Calculated properties

DFT-r2SCAN run on KDy(SO4)2·H2O (P2_1/c, no. 14) finished: elastic tensor component C46 = 5.0 GPa